Computed values

## RuNiGeSi (P4mm)
MACE-MPA-0 (machine-learned potential) results
cell volume per atom: 12.7 Å³ per atom

## intermetallic HfFe6Ga6 (Immm), (001) biaxial strain, ε = +3%
LDA results
cell volume per atom: 13.2 Å³ per atom